compound  space group  functional  result  experiment
Sc2O3  R-3c  r²SCAN  density 3.923 g/cc; average nearest-neighbor distance ⟨dNN⟩ 2.065 Å; unit cell dimension a 5.333 Å; unit-cell parameter c 14.22 Å; average distance d_avg from Sc to the 6 nearest atoms 2.129 Å  Sc2O3 (Ia-3): density 3.88 g/cm³
Ba4NiPt  P2/m  r²SCAN  density 4.966 g/cc; average nearest-neighbor distance ⟨dNN⟩ 3.103 Å; average distance d_avg from Pt to the 6 nearest atoms 3.120 Å; average distance d_avg from Ni to the 6 nearest atoms 3.100 Å  -
Ge3PO4F3  P1  PBEsol  density 3.358 g/cc; average nearest-neighbor distance ⟨dNN⟩ 1.734 Å  -
Ca3N2  P63/mmc  r²SCAN  density 2.576 g/cc; average nearest-neighbor distance ⟨dNN⟩ 2.380 Å; unit cell dimension a 3.996 Å; unit-cell parameter c 13.82 Å; mean radius of the first coordination shell around the calcium site 2.451 Å  Ca3N2 (cubic, Ia-3): density 2.67 g/cm³ (298 K)
MgLu3C  Pm-3m  r²SCAN  density 8.241 g/cc; average nearest-neighbor distance ⟨dNN⟩ 2.618 Å; unit cell dimension a 4.836 Å; average distance from the Lu site to its 2 nearest neighbors 2.418 Å  -
RbPtH2  Cmcm  r²SCAN  density 5.814 g/cc; average nearest-neighbor distance ⟨dNN⟩ 2.026 Å; unit cell dimension a 5.480 Å; lattice parameter b 11.07 Å; unit-cell parameter c 5.321 Å; average distance from the Rb site to its 8 nearest neighbors 3.124 Å  -
Al4GaN3O3  Pmm2  r²SCAN  density 3.511 g/cc; average nearest-neighbor distance ⟨dNN⟩ 1.796 Å; unit cell dimension a 3.076 Å; lattice parameter b 9.346 Å; unit-cell parameter c 4.404 Å; average distance d_avg from Al to the 4 nearest atoms 1.831 Å  -
LaSF  P-6m2  r²SCAN  density 5.298 g/cc; average nearest-neighbor distance ⟨dNN⟩ 2.631 Å; unit cell dimension a 4.133 Å; unit-cell parameter c 4.025 Å; average distance from the S site to its 12 nearest neighbors 3.122 Å  LaSF (tetragonal PbFCl type, P4/nmm): density 5.581 g/cm³ (X-ray density)
Ba2NiGe  R3m  r²SCAN  density 4.636 g/cc; average nearest-neighbor distance ⟨dNN⟩ 2.890 Å; unit cell dimension a 4.330 Å; unit-cell parameter c 26.86 Å; average distance from the Ni site to its 3 nearest neighbors 2.500 Å  -
BaRu2Sb2  I4/mmm  r²SCAN  density 7.854 g/cc; average nearest-neighbor distance ⟨dNN⟩ 2.790 Å; unit cell dimension a 4.462 Å; unit-cell parameter c 12.38 Å; average distance from the Ba site to its 16 nearest neighbors 3.724 Å  -
LiCu2VSe3S  Cm  HSE06  density 3.927 g/cc; average nearest-neighbor distance ⟨dNN⟩ 2.281 Å; unit cell dimension a 7.966 Å; lattice parameter b 7.805 Å; unit-cell parameter c 6.179 Å; conventional-cell β 92.06 degrees  -
Na2AuBr  Fm-3m  PBEsol  density 5.650 g/cc; average nearest-neighbor distance ⟨dNN⟩ 3.135 Å; unit cell dimension a 7.240 Å; average distance from the Na site to its 8 nearest neighbors 3.135 Å  -
PbZn2SeTe2  Cm  r²SCAN  density 5.955 g/cc; average nearest-neighbor distance ⟨dNN⟩ 2.614 Å; unit cell dimension a 14.70 Å; lattice parameter b 4.266 Å; unit-cell parameter c 6.345 Å; conventional-cell β 109.6 degrees  -
PbHgS2  P-3m1  r²SCAN  density 8.121 g/cc; average nearest-neighbor distance ⟨dNN⟩ 2.848 Å; unit cell dimension a 4.024 Å; unit-cell parameter c 6.879 Å; average distance from the Pb site to its 6 nearest neighbors 2.983 Å  -
LuAlO3  R32  r²SCAN  density 7.567 g/cc; average nearest-neighbor distance ⟨dNN⟩ 1.992 Å; unit cell dimension a 5.253 Å; unit-cell parameter c 13.77 Å; average distance from the Lu site to its 6 nearest neighbors 2.216 Å  LuAlO3 (perovskite, Pnma): density 8.34 g/cm³ (single crystal)
Co2RhAl3  Cmmm  r²SCAN  density 6.976 g/cc; average nearest-neighbor distance ⟨dNN⟩ 2.456 Å; unit cell dimension a 4.074 Å; lattice parameter b 12.20 Å; unit-cell parameter c 2.891 Å; average distance from the Co site to its 8 nearest neighbors 2.483 Å  -